Computed values

compound & symmetry & system & functional & formation energy from the elements [eV per atom] & experimental value \\
\hline
Cu$_{2}$PtRuO$_{5}$ & P2/m & - & DFT (r2SCAN) & -0.81 & - \\
SrGe$_{4}$ & R$\bar{3}$m & - & DFT (r2SCAN) & -0.29 & - \\
Rb$_{2}$NiSe$_{3}$ & Cmcm & - & DFT (r2SCAN) & -0.89 & - \\
MgRu$_{3}$Sb$_{3}$ & P$\bar{4}$ & - & r2SCAN+rVV10 & -0.07 & - \\
delafossite AgCrO$_{2}$ & R$\bar{3}$m & - & r2SCAN+U & -1.65 & - \\
ScNb$_{2}$Pd & Pmma & - & DFT (r2SCAN) & -0.41 & - \\
CrSbS$_{3}$ & R$\bar{3}$ & - & r2SCAN+rVV10 & -0.61 & - \\
Rh$_{2}$SbTe$_{6}$ & P$\bar{3}$1m & - & r2SCAN+rVV10 & -0.32 & - \\
Hf$_{3}$B & Cmcm & - & DFT (r2SCAN) & -0.28 & - \\
Ba$_{2}$ThSnO$_{6}$ & R$\bar{3}$ & - & DFT (r2SCAN) & -3.06 & - \\
Ca$_{2}$Ag$_{2}$SiO$_{5}$ & C2 & - & DFT (r2SCAN) & -2.34 & - \\
NiFe2O4 & C2/m & - & r2SCANh & -1.75 & NiFe2O4 (trevorite, Fd-3m): formation enthalpy = -1070.5 kJ/mol (298 K) \\
Zr$_{2}$Mn$_{5}$Sn$_{3}$ & I4/mmm & - & DFT (r2SCAN) & -0.27 & - \\
FeSb3O6 & P21/c & - & r2SCAN+U+rVV10 & -1.52 & - \\
FeB$_{3}$ & C2/m & - & DFT (r2SCAN) & 0.00 & - \\
LaMgNiN$_{3}$ & P4/nmm & - & DFT (r2SCAN) & -0.51 & - \\
AgRuO(PO4) & C2/c & - & r2SCAN+rVV10 & -1.54 & - \\
Zn$_{2}$Ni$_{2}$O$_{3}$(O$_{2}$) & P6$_{3}$/mmc & - & r2SCAN+U & -1.16 & - \\
MoCu$_{3}$ & Pbcm & - & DFT (r2SCAN) & 0.05 & - \\
CaBiFeO$_{4}$ & Pnma & - & r2SCAN+U & -2.04 & - \\
Ag$_{3}$ZrNbS$_{5}$ & P1 & - & r2SCAN+rVV10 & -0.93 & - \\
Ti$_{2}$TcO$_{6}$ & P4$_{2}$/mnm & - & r2SCAN+U & -2.78 & - \\
MgCrN$_{2}$ & R$\bar{3}$m & - & DFT-PBEsol & -0.74 & - \\
RaTl2GePo4 & P-421c & - & DFT (r2SCAN) & -0.55 & - \\
Fe3Al8 & Cmcm & - & DFT (r2SCAN) & -0.21 & - \\
Na5AlS4 & Pmc21 & no spin & r2SCAN+rVV10 & -1.34 & - \\
Ru(SCN)$_{2}$ & C2/m & - & r2SCAN+rVV10 & 0.11 & - \\
Gd$_{2}$Zn$_{2}$O$_{5}$ & Pna2$_{1}$ & - & DFT (r2SCAN) & -2.71 & - \\
Rb$_{5}$S$_{3}$F & P4/ncc & - & r2SCAN+rVV10 & -1.54 & - \\
CoF$_{2}$ & P$\bar{3}$1m & - & hybrid DFT (HSE06) & -2.49 & CoF2 (tetragonal, P42/mnm): formation enthalpy = -2.32 eV/atom (298 K) \\
Pd$_{2}$TiO$_{4}$ & P2/m & - & HSEsol & -1.71 & - \\
TcAl2 & I4/mmm & - & DFT (r2SCAN) & -0.45 & - \\